Computed values

Formula & Space group & System & Method & Remark & Result \\
\hline
amorphous Ga-Zn oxide (Ga:Zn = 1:2) & - & Ga atom (with a share of the trapped electrons; neighbours O at 1.88, 1.90 and 1.97 Å; nearest metal Zn at 2.39 Å; 3.44 Å from the defect) at an O vacancy holding one H (charge -1; as H on metal; the missing O was bonded to 2 Ga and 2 Zn; nearest metals Ga at 1.8 Å, Zn at 2.6 Å, Zn at 2.8 Å, Zn at 3.3 Å and Zn at 3.4 Å) & r²SCAN & not checked against measurements; a learned potential made the glass; metals trap two of the electrons, and in HSE06 such forms are almost never as stable as charge +1; includes a lasting rearrangement of the glass; without the cell's charged background, about 0.2 eV higher per unit of positive charge; with the core hole its sign may differ & ΔEB(Ga 1s, initial state) with respect to the pristine-film Ga average -0.32 eV; initial-state chemical shift of the Ga 1s XPS binding energy from the same atom's defect-free value -0.42 eV \\
wurtzite aluminium nitride & P63mc & Cr substituting for Al, charge +1, 2 unpaired electrons, no free-carrier scattering, 1e20 defects/cm³, 300 K, relaxation-time approximation & HSE06 (partly with r²SCAN force constants) + T-matrix and Boltzmann transport & the same calculation in r2SCAN missed its lab check on dopants that give free carriers; the defect's scattering is probably a little low; leaves out scattering by the defect's spin or reorientation & phonon frequency at 50% cumulative lattice thermal conductivity 3.8 THz; phonon mean free path at 50% cumulative thermal conductivity 490 nm \\
gaseous Rh(EtCp)(chd) & - & chd: 1,3-cyclohexadiene & ωB97M-V//PBE0-D3(BJ) & - & electronic ground-state spin multiplicity 1 \\
Co3Si & P63/mmc & - & optB88-vdW//rev-vdW-DF2 & not checked against measurements & harmonic formation free energy at 200 °C -0.207 eV atom⁻¹; harmonic formation free energy at 300 °C -0.206 eV atom⁻¹; harmonic formation free energy at 400 °C -0.205 eV atom⁻¹ \\
Si-O bond breaking by HF in the water-solvated Si(OSiH3)2(CH3)-OSiH3 cluster model of a low-permittivity organosilicate & - & 3 further explicit waters, etchant at 1 mol/L, associative path & B3LYP-D4/C-PCM & this method missed its lab check & G(top) − G(bottom) at 25 °C for the two points that set the ωB97M-V barrier 86.4 kJ mol⁻¹ \\
the gas-phase reaction MnCp(CO)2(py) → MnCp(CO)(py) + CO & - & py: pyridine & r²SCAN-D4//PBE0-D3(BJ) & this method missed its lab check; a ground state's spin is unsure & BDE_298 195.5 kJ mol⁻¹ \\
wurtzite CoO(0001) with 5.7 bridging OH per nm² (a model of native cobalt oxide) & - & reaction SiMe3(NMe2) → SiMe3* + NMe2* (SiMe3(NMe2) = (dimethylamino)trimethylsilane), 1.40 nm² cell & HSE06-D3(BJ)//r²SCAN+rVV10 & not checked against measurements & E(adsorbed products) − E(separated reactants) -0.77 eV \\
reaction Ti(N(CH3)2)2Cl2* + SiCl3* → Ti(N(CH3)2)2Cl* + SiCl4* on Si-terminated C54-TiSi2(111) & - & - & RPBE//rev-vdW-DF2 & further bonds break past the saddle & ΔE‡ from the separately adsorbed reactants 1.72 eV \\